[DFT (PBEsol)] Mo (Im-3m), Fe on Mo's site at the 1/2⟨111⟩ 71° mixed dislocation, Burgers vector 1/2⟨111⟩, line along ⟨111⟩, glide plane (110), one defect per 8.1 Å of line: Fe nearest-neighbour distance in bulk = 2.70 angstrom, Löwdin partial charge of Fe in bulk material = 0.50 e, Hirshfeld moment on the Fe atom in the bulk crystal = 2.34 μ_B